Calculated properties

r2SCAN run on diamond cubic silicon (Fd-3m), complex of substitutional tin and a silicon vacancy, lowest-energy structure on the migration pathway (remark: this method missed its lab check) finished: algebraically smallest eigenvalue of Pij, the elastic dipole tensor, in the -1 charge state with EF at the valence-band edge (positive if the crystal expands) = -19.8 eV, P2 (principal elastic dipole components ordered P1 ≤ P2 ≤ P3, positive = expansive), q = -1, EF = E_VBM = -2.4 eV, highest principal component of the elastic dipole tensor, P_max (charge state -1, Fermi level at the valence band maximum, positive for expansion of the host) = 2.4 eV
r2SCAN run on glassy InGaZnO4, O atom (bonded to 2 In and 1 Ga; 3.20 Å from the defect) at an O vacancy holding one H (charge -1; as H on metal; the missing O was bonded to 2 Ga and 1 Zn; nearest metals Zn at 1.6 Å, Ga at 1.8 Å, Ga at 1.9 Å, Zn at 3.2 Å and In at 3.3 Å) (remark: not checked against measurements; a learned potential made the glass; it may ionize in a larger cell; metals trap two of the electrons, and in HSE06 such forms are almost never as stable as charge +1; without the cell's charged background, about 0.2 eV higher per unit of positive charge; with the core hole its sign may differ) finished: initial-state O 1s binding energy relative to the average for oxygen in the defect-free film = 0.25 eV, change in the atom's initial-state O 1s binding energy on introducing the defect = -0.33 eV
r²SCAN+rVV10 run on MoO2Cl2 precursor or gas species adsorbed on hydroxylated anatase TiO2(001), terminal OH site density 4.7/nm², molecularly adsorbed at 0.78 per nm² (remark: distant slab atoms move, so it may depend on the cell's size; the real surface's reconstruction is left out) finished: slab deformation energy = 1.81 eV, adsorbate distortion energy = 1.62 eV, interaction term of the adsorption energy, with adsorbate and surface in their deformed geometries = -4.71 eV, Ec^nl contribution to E_ads = -0.48 eV, zero-point vibrational energy difference upon adsorption = 0.03 eV, maximum adsorbate vibrational wavenumber (harmonic approximation) = 1010 1/cm
ωB97M-V/C-PCM//B3LYP-D4 run on the aqueous cleavage of the Si-C bond of SiF-CH2 at a corner of the cage Si4(CH2)6, whose other corners bear H (a cluster model of SiC) by F⁻, 3 further explicit waters, etchant at 1 mol/L, associative path (remark: this method missed its lab check; the change with temperature is unreliable) finished: log10 of the Eyring rate constant per bond (s⁻¹) at 80 °C and 1 M etchant = -12.1
LAK + Landauer transport run on Cl at the Σ13 (431)[-111] symmetric tilt grain boundary in bcc Mo, interstitial, 0.99 solute atoms per nm² (remark: the same calculation in r2SCAN missed its lab check on pure metals' clean boundaries; may not be converged) finished: added area-specific resistance vs. the undoped boundary = 0.075 fΩ m², area-specific resistance = 0.938 fΩ m², average probability of electron reflection = 51.7 %, G/A (Landauer) = 0.5511 ×10¹⁵ S/m²
r²SCAN-D4//ωB97X-D3(BJ) run on gas-phase dissociative ionization e⁻ + RhCp(CO)(NCMe) → RhCp(CO)⁺ + MeCN + 2 e⁻, NCMe: acetonitrile (remark: not checked against measurements) finished: thermochemical reaction threshold ΔE(0 K) = 8.32 eV
r²SCAN+rVV10//rev-vdW-DF2 run on solid In2(C6H12NO)2(Me)4 (C6H12NO has SMILES CC([O-])=NC(C)(C)C), molecular crystal, space group P-1, hypothetical packing copied from the Al analogue (remark: the same calculation in rev-vdW-DF2 missed its lab check on differences between like compounds; melting and decomposition are ignored) finished: common logarithm of the equilibrium vapor pressure in Pa at 25 °C = -1.9, common logarithm of the equilibrium vapor pressure in Pa at 75 °C = 0.9, common logarithm of the equilibrium vapor pressure in Pa at 125 °C = 3.0, sublimation temperature at 1 Torr vapor pressure = 377 K
ωB97X-D3(BJ) run on gas-phase reaction MoOF4 + HOSiH2OSiH2OH → MoO(OSiH2OSiH2OH)F3 + HF, second reactant: a molecular model of a pair of neighbouring silanols; surface modeled: silica finished: H-O Mayer bond order (longer reacting bond in the second reactant) = 0.93
scalar-relativistic CCSD(T) run on two-atom system of uncharged Li and Re in free space, lowest electronic state found, head-on collision, vs. center-of-mass energy (remark: not checked against measurements; lacks spin-orbit coupling, which matters here) finished: internuclear separation at closest approach for E = 1 eV = 1.866 Å, internuclear separation at closest approach for E = 3 eV = 1.621 Å, internuclear separation at closest approach for E = 10 eV = 1.252 Å, internuclear separation at closest approach for E = 30 eV = 0.993 Å, internuclear separation at closest approach for E = 100 eV = 0.741 Å
HSE06 run on oxygen vacancy with incorporated hydrogen near the interface between amorphous Al2O3 and the amorphous InGaZnO4 beneath it, at a depth of 2.0 Å in amorphous Al2O3 from interface 1 (remark: one site in one model; a lower structure may be missing; the passivant doesn't stay bonded at the defect; its depth differs with its charge; not checked against measurements) finished: dissociation energy for release of a free H atom, defect charge q = +2 in both initial and final states = 2.00 eV
r²SCAN+rVV10 run on W(110) (clean surface), reaction Si2Cl6 → Si(SiCl3)Cl2* + Cl* at a full inhibitor layer of (dimethylamino)trimethylsilane (bound by SiMe3(NMe2) → SiC5H14N* + ½ H2; 2.0 per nm²), supercell area of 1.48 nm² (remark: not checked against measurements; other bonds change too; the inhibitors move aside, over an unknown barrier) finished: ΔEr for forming the adsorbed products from the non-interacting reactants = -3.85 eV
LAK on r²SCAN geometries run on amorphous In-Ga-Zn oxide (In:Ga:Zn = 1:1:4), H atom (neighbours Zn at 1.77 Å (which has 4 O), Zn at 2.02 Å (4 O), In at 2.41 Å (5 O); nearest O at 2.36 and 2.50 Å) at interstitial H (charge 0; as H on metal; nearest metals Zn at 1.8 Å, Zn at 2.0 Å, In at 2.4 Å, Zn at 2.6 Å and In at 3.0 Å) (remark: a learned potential made the glass; the structure isn't a minimum in HSE06; this form is never the stable one in HSE06) finished: Fermi contact term of the ¹H hyperfine interaction = 563 MHz, ¹H HFCC (smallest-magnitude principal component) = 561 MHz, principal ¹H hyperfine coupling constant of intermediate magnitude = 562 MHz, principal ¹H hyperfine coupling constant of greatest magnitude = 565 MHz